When Pt replacing Si (PtSi) in α-quartz silica (charge +1, spin 1/2, about C2 symmetry, nucleus: O with 1 Si at 1.68 Å and 1 Pt at 1.88 Å, 1.88 Å from the atom with the most spin, mean of 2 alike) is calculated with HSE06 (remark: the ground state is unsure), the isotropic ¹⁷O HFCC is -6.20 MHz, the b(¹⁷O) in A∥ = a + 2b is -40.5 MHz, the ¹⁷O quadrupolar coupling constant C_Q is -10.6 MHz, the electric field gradient asymmetry parameter is 0.48, the spin-up minus spin-down electron count in the atom's Voronoi cell is 0.207 electrons and the s-orbital spin population in the atom's PAW sphere is 0.002 electrons.
When interstitial Hf (Hf_i) in baddeleyite-type hafnium oxide (charge +1, spin 1/2, about C1 symmetry, nucleus: O with 5 Hf at 2.15 to 2.47 Å and 1 O at 2.43 Å, 2.47 Å from the atom with the most spin) is calculated with HSE06, the isotropic ¹⁷O HFCC is -14.2 MHz, the b(¹⁷O) in A∥ = a + 2b is -1.21 MHz, the ¹⁷O quadrupolar coupling constant C_Q is -2.28 MHz, the electric field gradient asymmetry parameter is 0.41, the spin-up minus spin-down electron count in the atom's Voronoi cell is 0.013 electrons and the s-orbital spin population in the atom's PAW sphere is 0.001 electrons.